Computed values

Q: What does DFT (PBEsol) give for MgPd2Zn (space group Fm-3m)?
A: The DOS within ~0.2 eV of EF is 0.429 states/eV per atom and the average electron speed at the Fermi level is 6.935 10⁵ m/s.